Formula	Case	Theory	Remark	pre-reaction adsorption energy (negative = favorable) [eV]	Reaction energy ΔE$_r$ (product relative to isolated reactants) [eV]
a-SiO$_2$ with F at an areal density of 4.1 × 10¹⁴ cm⁻²	etch step (*O)3SiF + HCl(g) → (*O)2SiClF + *OH (HCl breaking the Si-O back bond), 1.45 nm² slab cell, reaction at the Si with starting bonds of 1.56 Å to F and 1.61, 1.62 and 1.64 Å to O, of which the 1.64 Å one is cleaved	HSE06-D3(BJ)//r2SCAN+rVV10 with a ωB97M-V cluster correction	not checked against measurements; one patch of a glass that a learned potential made; one site of one small amorphous model; the surface is metastable, as it has a lower form	-0.30	-0.66